Formula & Space group & Case & experiment & Theory & Remark & Result \\
\hline
monoclinic Ga5In3Se4Te4 & Pm & neutral In_{Ga} (next to 1 Ga and 3 Se), 32-atom cell, from the pure elements & - & HSE06+D3(BJ) & doubtful: it includes the strain energy of another functional's geometry & formation energy E_f -0.03 eV \\
Sr4IrO6 & R-3c & Cd substituting for Ir, 1 in 4 & - & r2SCAN & - & net μ_spin per cell 5 μB; maximum local spin moment 0.839 μB \\
CoPt4Ni3Si8 & Pm & Fe substituting for Pt (site 1 of 4), 1 in 8 & - & HSE06 & - & N(E) within ~0.4 eV of EF 0.195 states/eV per atom \\
orthorhombic CaTiO3 & Pnma & - & band gap 3.5 eV (powder) & HSE06 & - & theoretical widest band gap in the vicinity of the Fermi level 3.948 eV; theoretical energy gap between occupied and unoccupied states 3.948 eV \\